Y6Bi3TeSe2 in C2/m, (010)-oriented surface, 19.2-Å-thick slab by BEEF-vdW → density of electronic states g(E) within roughly 0.2 eV on either side of the Fermi level 0.527 states/eV per atom
TiPd3Zn2 in P4/mmm by r2SCAN+D3(BJ)-ATM → density of electronic states g(E) within roughly 0.2 eV on either side of the Fermi level 0.376 states/eV per atom, degree of spin polarisation around E_F 21.55 %, highest spin moment of any atom 0.665 Bohr magnetons